Formula & System & Method & Remark & Result \\
\hline
rock-salt Al$_{0.83}$Sc$_{0.17}$N doped with 8.33 at.% In (cation basis) & fully relaxed Al$_{36}$Sc$_8$In$_4$N$_{48}$ supercell, one special quasi-random structure & r²SCAN & the same calculation in HSE06 missed its lab check & calculated bandgap energy (counting any defect levels) 2.7 eV \\
rutile TiO2 & (110) film at -0.5% biaxial strain, space group Imma & HSE06 on r2SCAN+rVV10 geometries & not checked against measurements; its symmetry isn't settled & calculated bandgap energy 3.4 eV \\
Gd-substituted wurtzite AlN (16.7% cation-site substitution) & zero pressure, single Al$_{40}$Gd$_8$N$_{48}$ SQS realization, lowest switching path found with all atoms free to move independently, 48 f.u. & HSE06 on r2SCAN+rVV10 geometries & 4f levels left out & calculated bandgap energy (at the transition state) 4.0 eV \\
wurtzite AlN with Zn on 8.33% of the cation sites and Si on 8.33% of the cation sites & (0001) film at -3% biaxial strain, one quasi-random Al40Zn4Si4N48 cell, lowest unconstrained path found for polarization reversal in 48 formula units & HSE06 on r2SCAN+rVV10 geometries & - & calculated bandgap energy (at the transition state) 4.5 eV \\
PbTiO$_3$ perovskite & (001) film at +3% biaxial strain, space group Pmc21 & DD-PBE0 on r2SCAN+rVV10 geometries & not checked against measurements; functionals give different space groups & calculated bandgap energy 3.3 eV \\
antipolar orthorhombic (Pbca) Hf0.5Zr0.5O2 with Mg on 3.12% of the cation sites and compensating vacancies on 1.56% of the O sites & clamped to the polar phase's (001) plane at -1% biaxial strain, in its own lowest orientation, one quasi-random Zr16Hf15MgO63 cell & HSE06 on r2SCAN+rVV10 geometries & not checked against measurements & calculated bandgap energy (counting any defect levels) 5.4 eV \\
tin-doped ZrO$_2$, monoclinic P21/c polymorph, 6.25% cation-site doping & fully relaxed Zr$_{30}$Sn$_2$O$_{64}$ supercell, one special quasi-random structure & HSE06 on r2SCAN+rVV10 geometries & not checked against measurements & calculated bandgap energy (counting any defect levels) 5.0 eV \\
zinc blende ZnO with Li on 8.33% of the cation sites and Ga on 8.33% of the cation sites & stress-free, one quasi-random Zn40Li4Ga4O48 cell & HSE06 on r2SCAN+rVV10 geometries & this method missed its lab check & calculated bandgap energy (counting any defect levels) 2.4 eV \\
an NbOI2-type monolayer of NbOCl2 & relaxed from a polar start & HSE06 on r2SCAN+rVV10 geometries & not checked against measurements & calculated bandgap energy 1.9 eV \\
polar orthorhombic (Pca21) HfO2 with Sr on 3.12% of the cation sites and compensating vacancies on 1.56% of the O sites & (001) film at -2% biaxial strain, one quasi-random Hf31SrO63 cell, uniform polarization reversal with oxygen crossing the cation planes, through Pbcm & HSE06 on r2SCAN+rVV10 geometries & - & calculated bandgap energy (at the transition state) 5.0 eV \\
silicon-doped HfO$_2$, monoclinic P21/c polymorph, 6.25% cation-site doping & epitaxially strained to the (111) plane of the polar phase at 0% biaxial strain, in its own lowest-energy orientation, single Hf$_{30}$Si$_2$O$_{64}$ SQS & r2SCAN+rVV10 & not checked against measurements; the monoclinic phase is strongly distorted & calculated bandgap energy (counting any defect levels) 5.0 eV \\
anatase TiO$_2$:Ga,H (1 Ga replacing Ti, 1 interstitial H, 8-formula-unit cell) & minimum-energy configuration among those examined, symmetry P1, at zero applied stress & GGA-PBEsol & not checked against measurements & calculated bandgap energy 2.1 eV \\
h-BN-like AlN with 27.1% Sc substitution on the cation sublattice, layers constrained to be planar & epitaxially strained to the (0001) plane of the wurtzite phase at 0% biaxial strain, single Al$_{35}$Sc$_{13}$N$_{48}$ SQS & DFT-LDA & the same calculation in HSE06 missed its lab check & calculated bandgap energy (counting any defect levels) 1.5 eV \\
t-Hf$_{0.5}$Zr$_{0.5}$O$_2$:Ba (P42/nmc) with 3.12% Ba on the cation sublattice and 1.56% charge-compensating V_O on the O sublattice & epitaxially strained to the (111) plane of the polar phase at +2% biaxial strain, in its own lowest-energy orientation, single Zr$_{16}$Hf$_{15}$BaO$_{63}$ SQS & r2SCAN+rVV10 & not checked against measurements; the tetragonal cell is distorted, and is tetragonal only on average & calculated bandgap energy (counting any defect levels) 4.3 eV \\
wurtzite GaN with Yb on 8.33% of the cation sites & stress-free, one quasi-random Ga44Yb4N48 cell & r2SCAN+rVV10 & the same calculation in HSE06 missed its lab check; 4f levels left out & calculated bandgap energy (counting any defect levels) 2.4 eV \\
h-BN-like Al$_{0.75}$Sc$_{0.25}$N with 2.08% La substitution on the cation sublattice, layers constrained to be planar & fully relaxed Al$_{35}$Sc$_{12}$LaN$_{48}$ supercell, one special quasi-random structure & HSE06 on r2SCAN+rVV10 geometries & this method missed its lab check & calculated bandgap energy (counting any defect levels) 3.0 eV \\
monoclinic (P21/c) ZrO2 with Sc on 6.25% of the cation sites and compensating vacancies on 1.56% of the O sites & clamped to the polar phase's (001) plane at +1% biaxial strain, in its own lowest orientation, one quasi-random Zr30Sc2O63 cell & r²SCAN & not checked against measurements & calculated bandgap energy (counting any defect levels) 3.9 eV \\
polar o-ZrO$_2$ with 12.5% of the cations replaced by La and 3.12% of the O sites left vacant as compensation & (111) film, biaxial strain ε = 0%, one quasi-random cation arrangement in a Zr$_{28}$La$_4$O$_{62}$ cell & r²SCAN & not checked against measurements; the polar phase is strongly distorted & calculated bandgap energy (counting any defect levels) 4.1 eV \\
anatase TiO2 with 2 Y for Ti and 2 interstitial H in 8 formula units & lowest arrangement found, stress-free, space group P1 & DD-PBE0 on r2SCAN+rVV10 geometries & not checked against measurements; the anatase cell is partly reconstructed & calculated bandgap energy 4.3 eV \\
Hf$_{0.5}$Zr$_{0.5}$O$_2$, tetragonal, S.G. P42/nmc, cation sites 6.25% Al and 6.25% Ta & epitaxially strained to the (001) plane of the polar phase at -2% biaxial strain, in its own lowest-energy orientation, single Hf$_{14}$Zr$_{14}$Al$_2$Ta$_2$O$_{64}$ SQS & r2SCAN+rVV10 & not checked against measurements; the tetragonal cell is distorted, and is tetragonal only on average & calculated bandgap energy (counting any defect levels) 4.3 eV \\
wurtzite AlN with Er on 33.3% of the cation sites & stress-free, one quasi-random Al32Er16N48 cell, lowest unconstrained path found for polarization reversal in 48 formula units & HSE06 on r2SCAN+rVV10 geometries & 4f levels left out & calculated bandgap energy (at the transition state) 3.8 eV \\
GaN in the flat-layer P6_3/mmc-type hexagonal structure (planarity imposed), with Zn on 8.33% and Ta on 4.17% of cation sites & fully relaxed Ga$_{42}$Zn$_4$Ta$_2$N$_{48}$ supercell, one special quasi-random structure & HSE06 on r2SCAN+rVV10 geometries & this method missed its lab check & calculated bandgap energy (counting any defect levels) 2.6 eV \\
CdTiO$_3$ in the hexagonal 4H structure & stress-free, space group Cc & HSE06 on r2SCAN+rVV10 geometries & not checked against measurements; the 4H hexagonal cell's phonons weren't tested & calculated bandgap energy 3.6 eV \\
CaZrO$_3$ perovskite & (001) film, +2% epitaxial strain, P21/m structure & DD-PBE0 on r2SCAN+rVV10 geometries & not checked against measurements & calculated bandgap energy 6.0 eV \\